DFT results

copper in Fm$\bar{3}$m, decohesion at a (111) layer of aluminum atoms substituting for copper, 1 Al per 3 primitive in-plane unit cells (planar density 6.03 × 10¹⁴ cm⁻²), electrically neutral cell, fracture plane between layers initially 2.06 Å apart by r2SCAN meta-GGA => energy per unit area to pull the two halves far apart without relaxation 2.911 J m⁻²
bare NiSi(010), in the setting Pnma, whose b is the shortest axis, Ta atom (in C8H24N4Ta; bonded to 4 N, and to 2 Ni of the surface) of reacted Ta(NMe2)5 (split into C8H24N4Ta (on Ni and Si) and C2H6N (on Ni and Si)), coverage 0.44 per nm² by PBEsol ΔSCF on r2SCAN+rVV10 geometries (remark: not checked against measurements; the thin slab distorts; the surface is metastable, as it has a lower form; other products may be lower; less sure for a transition metal in a compound) => core-level Ta 4f7/2 binding-energy shift (relative to Ta bonded to 5 N in gaseous Ta(NMe2)5, after adding the adsorbate-free surface's work function) -0.18 eV
monoclinic hafnium oxide, S$_{O}$-Ti$_{Hf}$ associate, charge -1, spin 1/2, on the O site with 3 Hf at a mean 2.08 Å, about C1 symmetry, nucleus: S with 1 Ti at 2.31 Å and 2 Hf at 2.40 to 2.49 Å, part of the defect, 2.31 Å from the atom with the most spin by HSE06 hybrid DFT (remark: the isotropic part lacks core polarization) => ³³S principal hyperfine coupling constant of smallest magnitude -6.16 MHz, principal component of A(³³S) with the second-largest magnitude -7.42 MHz, ³³S principal hyperfine coupling constant of largest magnitude -9.22 MHz
silanol-terminated SiO$_{2}$ (α-cristobalite, (101) face) with 4.9 single ≡Si–OH sites per nm², C atom (in a molecule with no bond to the surface; bonded to 2 H, N and C) of intact adsorbed HNEtMe, coverage 0.61 × 10¹⁴ cm⁻² by r2SCAN+rVV10 (remark: at best metastable, as a reacted form is lower) => minimum C–H bond length 1.09 Å, longest C–H bond length 1.10 Å, bond distance R(C–N) 1.47 Å, d(C–C) 1.51 Å, height h above the top non-H atom of the adsorbate-free slab 2.2 Å
bare rutile SnO2(110), etch step NF3(g) → 2 F (each on 1 Sn) + NF (on 1 O) (NF3 breaking its N-F bond), 1.29 nm² cell by rev-vdW-DF2//r2SCAN+rVV10 (remark: not checked against measurements; sensitive to the slab's thickness) => activation energy from the adsorbed state 0.07 eV, relative TS energy (separated reactants = 0) -0.27 eV, reverse activation barrier 2.97 eV, E$_{a}$,overall (largest value of later-state energy minus earlier-state energy) 0.07 eV
clean InP(110) slab, etch step Cl2(g) → Cl (on 1 In and 1 P) + Cl (on 1 In), with the surface's In-P parted (Cl2 breaking its Cl-Cl bond), simulation cell with a 1.47 nm² cross-section parallel to the surface by transition-state theory on rev-vdW-DF2//r2SCAN+rVV10 (remark: not checked against measurements) => log10 of the surface reaction rate constant in s⁻¹ at 600 °C, from the adsorbed state 12.3
zinc oxide in P6$_{3}$mc, Cu interstitial at the a+c mixed threading dislocation core, b = (1/3)⟨11-23⟩, u = [0001], gliding on (1$\bar{1}$00), lowest-energy core of those found, linear defect density 1/(10.4 Å) by r2SCAN meta-GGA => distance between Cu and its closest neighboring atom at the core, charge +1 1.80 Å, net atomic charge of Cu at the dislocation core from Löwdin population analysis, charge state +1 0.64 e, separation between the most favourable binding site and the centre of the dislocation core in charge state +1 4.4 Å, Voronoi excess volume, before segregation, of its most favourable core site at charge +1 0.7 %
4H-SiC(0001), with one OH on each top Si atom, ordered monolayer of the silanetriol C11H26O3Si (O-H* + R-Si(OH)3 → O-Si(OH)2R* + H2O, R = undecyl), molecules packed at 4.07 per nm², 1 to a cell by optB88-vdW on rev-vdW-DF2 geometries (remark: this kind of calculation missed its lab check; on the hexagonally stacked one of this polytype's two terraces; such changes were mostly too negative; the silanes aren't cross-linked; the uncoated slab has two close forms, which differ in work function) => vacuum level shift ΔE$_{vac}$ on coating, excluding band bending 0.73 eV
tetragonal P42/nmc Hf$_{0.5}$Zr$_{0.5}$O$_{2}$ co-doped with La on 3.12% of cation sites and H on 1.56% of anion sites, fully relaxed, single Zr$_{16}$Hf$_{15}$LaO$_{63}$H SQS by r2SCAN+rVV10 (remark: this method missed its lab check) => energy difference from the polar Pca2_1 phase, E − E(Pca2_1) 54.8 meV per formula unit
amorphous gallium-zinc oxide (5:1 Ga:Zn), O atom (neighbours Ga at 1.83 Å (which has 4 O), Ga at 1.88 Å (5 O), Zn at 2.04 Å (5 O), Ga at 2.13 Å (5 O)), melt-quench model no. 6, without defects by r2SCAN meta-GGA (remark: not checked against measurements; a learned potential made the glass) => initial-state oxygen 1s core-electron binding energy minus its mean value in the film without defects -0.02 eV
loss of chlorine from Al(CH$_{3}$CH(CH$_{2}$)CH$_{3}$)3Cl* to form Al(CH$_{3}$CH(CH$_{2}$)CH$_{3}$)3* and Cl* on aluminum-terminated Ni$_{2}$Al$_{3}$(10$\bar{1}$1) by harmonic transition-state theory on rev-vdW-DF2 (remark: this method missed its lab check on barriers; no saddle was found on the path) => lg(k$_{fwd}$/s⁻¹) at 200 °C 10.0, lg(k$_{fwd}$/s⁻¹) at 300 °C 10.8, lg(k$_{fwd}$/s⁻¹) at 400 °C 11.4, 300 °C reverse rate constant per site at unit coverages, log10(k/s⁻¹) 8.8
aqueous Ge-O scission with the HF/H$_{3}$O⁺ pair as the etchant (Ge(OGeH$_{3}$)$_{2}$(OH)-OGeH$_{3}$ cluster for GeO$_{2}$), associative mechanism, 3 additional explicit waters, preformed etchant complex at 1 mol/L by B3LYP-D4/C-PCM (remark: this method missed its lab check) => free-energy increase ΔG at 25 °C between the two states identified by ωB97M-V as setting the barrier 23.2 kJ mol⁻¹